Calculated properties

Task: estimate the r2SCAN result for ScNi2Al2Si (P3m1).
Answer: formation energy -0.60 eV per atom

Q: What does r2SCAN give for N1 Ru1 Sc1 (P3, trigonal)?
A: The formation energy is -1.33 eV per atom.